DFT results

Task: estimate the PBEsol on r2SCAN geometries result for La_Ti in orthorhombic titanium disilicide (Fddd, #70) (remark: not checked against measurements).
Answer: solution energy of La relative to bulk La and bulk Ti 4.58 eV

Q: What does r2SCAN on r2SCAN+rVV10 geometries give for one H2O molecule in Y2O3 with an amorphous structure (most stable site in a single supercell, center 2.41 Å from the nearest unperturbed host atom, shortest guest–host distance d(H–O) = 1.55 Å) (remark: not checked against measurements; a learned potential made the glass; for the intact gas, which may also react with the glass)?
A: The energy of solution from the gas phase (negative if energetically favourable) is -0.86 eV.

Q: What does PBEsol on r2SCAN geometries give for an additional La atom in phosphosilicate glass (PSG) containing one P atom for every eight Si atoms (in the 0 charge state, mean over the most stable site of each cell) (remark: not checked against measurements; the glass is a bond-switching model)?
A: The dissolution energy relative to bulk La is -1.70 eV and the solution energy relative to a free lanthanum atom is -6.45 eV.

Q: What does rev-vdW-DF2 on r2SCAN+rVV10 geometries give for one CO molecule in porous OSG low-k dielectric (SiCOH) with Si:CH3 = 3:2 (represented by Si27C18O45H54) (most stable site in a single supercell, center 3.03 Å from the nearest unperturbed host atom, shortest guest–host distance d(O–H) = 2.77 Å) (remark: not checked against measurements; the glass is a bond-switching model)?
A: The energy of solution from the gas phase (negative if energetically favourable) is -0.27 eV.

Task: estimate the r²SCAN result for an extra Cu atom in amorphous Al2SiO5 (charge 0, mean over cells' lowest sites) (remark: not checked against measurements; a learned potential made the glass).
Answer: dissolution energy relative to bulk Cu 2.75 eV and solution energy relative to a free copper atom -1.15 eV

Task: estimate the RPBE on r2SCAN geometries result for Li on Ti's site in Ti5Si3 (P63/mcm) (the lowest of the inequivalent sites) (remark: not checked against measurements).
Answer: solution energy of Li relative to bulk Li and bulk Ti 1.41 eV

Q: What does r2SCAN on r2SCAN+rVV10 geometries give for one Ar atom in sp²-hybridized amorphous BN (most stable site in a single supercell, center 3.05 Å from the nearest unperturbed host atom, shortest guest–host distance d(Ar–B) = 3.09 Å) (remark: not checked against measurements; the glass is a bond-switching model)?
A: The energy of solution from the gas phase (negative if energetically favourable) is -0.01 eV.

Q: What does r2SCAN on r2SCAN+rVV10 geometries give for one H2O molecule in amorphous SiOCN with 11% H (modelled as Si40O40N18C10H14) (at one cell's lowest site, centred 1.99 Å from the nearest atom of the undisturbed glass, closest contact H to N 1.83 Å) (remark: not checked against measurements; the glass is a bond-switching model; for the intact gas, which may also react with the glass)?
A: The energy of solution from the gas phase (negative if energetically favourable) is -0.57 eV.

Q: What does r2SCAN on r2SCAN+rVV10 geometries give for one H2 molecule in Al2SiO5 with an amorphous structure (most stable site in a single supercell, center 2.56 Å from the nearest unperturbed host atom, shortest guest–host distance d(H–O) = 2.24 Å) (remark: not checked against measurements; a learned potential made the glass)?
A: The energy of solution from the gas phase (negative if energetically favourable) is 0.04 eV.

Q: What does optB86b-vdW on r2SCAN geometries give for Ru_C in cubic tantalum monocarbide (Fm-3m, #225) (rich limits from the elemental reference phases or the onset of spontaneous vacancy formation, neglecting secondary compound phases) (remark: not checked against measurements)?
A: The solution energy of Ru under Ta-rich conditions, relative to bulk Ru is 4.87 eV and the solution energy of Ru under C-rich conditions, relative to bulk Ru is 5.47 eV.

Q: What does PBEsol on r2SCAN geometries give for an interstitial Zn atom in amorphous SiOC with 9% C and no H (q = +2, midgap Fermi level, mean over the most stable site in each supercell) (remark: not checked against measurements; the glass is a bond-switching model)?
A: The dissolution energy relative to bulk Zn is 2.84 eV and the solution energy relative to a free zinc atom is 1.25 eV.

Q: What does rev-vdW-DF2 on r2SCAN+rVV10 geometries give for one NH3 molecule in amorphous SiBCN with 8% H (modelled as Si28B24N54C8H10) (at one cell's lowest site, centred 2.24 Å from the nearest atom of the undisturbed glass, closest contact N to Si 2.05 Å) (remark: not checked against measurements; the glass is a bond-switching model; for the intact gas, which may also react with the glass)?
A: The energy of solution from the gas phase (negative if energetically favourable) is -1.32 eV.

Task: estimate the r²SCAN result for an extra Al atom in amorphous WSi2 (relaxed from the largest voids, mean over sites) (remark: not checked against measurements; a learned potential made the glass).
Answer: dissolution energy relative to bulk Al -0.19 eV

Q: What does HSE06 on r2SCAN geometries give for Si-rich a-SiN:H (13% H) containing one added Ru atom (in the 0 charge state, mean over the most stable site of each cell) (remark: not checked against measurements; the glass is a bond-switching model)?
A: The solution energy relative to a free ruthenium atom is -5.13 eV.

Task: estimate the PBEsol on r2SCAN geometries result for Al_Mo in orthorhombic molybdenum mononitride (Pnma, #62) (remark: not checked against measurements; the perfect host can distort, which makes this less sure).
Answer: solution energy of Al relative to bulk Al and bulk Mo -0.26 eV

Task: estimate the RPBE on rescaled r2SCAN geometries result for interstitial N in RuAl (Pm-3m) (most stable site, N next to 2 Al and 4 Ru, N taken from N2 gas) (remark: not checked against measurements).
Answer: heat of solution without zero-point correction 1.01 eV and solution energy including r2SCAN zero-point energy 1.04 eV